Simulation summary

* Ba1 F4 Ni1 (010) in Cmc21, 7.2 Å thick film: HSE highest spin magnetic moment among all atomic sites 1.798 μB
* Ag2 Br6 Cr1 in R-3, ultrathin sheet, layer count 1: HSEsol (remark: doubtful: this k-mesh is coarse for a metal) work function φ 6.91 eV
* Ge1 Si6 Sn5 in Cm, neutral antisite Ge on the Sn sublattice (site 3 of 5), 36-atom supercell: r²SCAN DOS within ~0.4 eV of EF 0.083 states/eV per atom
* Pb1 Se6 Sn5 (010) in C2/m, 12.7 Å thick film: r2SCAN+rVV10 conduction band minimum below the vacuum level 3.96 eV
* Hf2AgCu in P4mm, (110) surface, 7.0 Å film: r²SCAN average distance from each atom to its closest neighbor 2.737 Å, vertical distance between the film's topmost and bottommost nuclei 4.831 Å, smallest interatomic separation 2.627 Å
* CdHg4ZnS6 in Cm, (010) surface, 6.1 Å film: GGA-PBEsol conduction band minimum below the vacuum level 4.48 eV
* Be2 Cd1 Hg1 Te4 in I-42m: r²SCAN compression modulus 49 GPa
* As1 Cd2 P3 Si2 in C2: r²SCAN hole eff. mass (directional harmonic avg.) 0.260 m_0, polycrystalline shear modulus in the Voigt-Reuss-Hill approximation 40.73 GPa, modulus of elasticity (Hill average) 104.4 GPa, VRH Poisson's ratio 0.281, isotropic aggregate VP 5.608 km s⁻¹, transverse sound velocity vt of the polycrystalline aggregate 3.093 km s⁻¹